When the B19 MoPt(110) surface (film thickness 5.8 Å) is calculated with hybrid DFT (HSE06), the work function is 4.53 eV.
We ran HSEsol on the ordered Ta₀.₅Nb₀.₅W₀.₅Mo₁.₅(001) surface [P2₁/m] (film thickness 8.5 Å) and found that its work function is 4.17 eV.
We ran hybrid DFT (HSE06) on the Hf₃NiGe₂(100) surface [Pnma] (film thickness 15.9 Å) and found that its work function is 4.24 eV.
We ran DFT (LDA) on the MgIrP(010) surface [P2₁/c] (film thickness 10.3 Å) and found that its work function is 4.44 eV.
When a thin film exposing the (110) face of NbMnCoGa (t ≈ 10 Å, outermost Co atoms replaced with Ni) is calculated with DFT (PBEsol), the work function is 4.57 eV.
When a (100) film of Mn2Hg5 (about 10 Å thick, with Ag for the outermost Hg) is calculated with DFT (PBEsol), the work function is 4.31 eV.
We ran r2SCAN+SOC on the (10-11) surface of Pt2Ag3 [R-3m] (7.2 Å film) and found that its work function is 4.73 eV.
When the Au₅Ag₂Al(100) surface [Pbam] (film thickness 5.6 Å) is calculated with hybrid DFT (HSE06) (remark: doubtful), the work function is 4.46 eV.
When the Sc₄TiSb₅(110) surface [I4/mmm] (film thickness 11.5 Å) is calculated with r2SCAN+D3(BJ)-ATM+SOC, the work function is 4.11 eV.
When the NbV₂Ga₂(001) surface [C2/m] (film thickness 14.5 Å) is calculated with hybrid DFT (HSE06) (remark: doubtful: the cells may be in different spin or electronic states, so their differences needn't come from the stated change), the work function is 3.26 eV.
When the (010) surface of V9Cu [Cmmm] (7.9 Å film) is calculated with r2SCAN+rVV10, the work function is 4.70 eV.
When a thin film exposing the (010) face of Pd₆Cu₅Ge (≈13-Å-thick layer, indices in the ordered crystal's lattice basis) is calculated with hybrid DFT (HSE06), the work function is 4.63 eV.
When the Sc₃CoAl₃Sn₂(10-10) surface [P-62m] (film thickness 12.0 Å) is calculated with DFT (PBEsol), the work function is 3.84 eV.
We ran r2SCAN+rVV10 on the V₃Ru₂(110) surface [P4/mmm] (film thickness 6.3 Å) and found that its work function is 4.79 eV.
When a (110) film of Hf5RuRh4 (about 9 Å thick, with Ni for the outermost Rh) is calculated with SOGGA, the work function is 3.84 eV.
When the SrMg₄(100) surface [I4/m] (film thickness 10.8 Å) is calculated with vdW-DF-cx (remark: doubtful: the cells may differ in a second way, such as a distortion that only some of them made, so their differences needn't come from the stated change), the work function is 1.76 eV.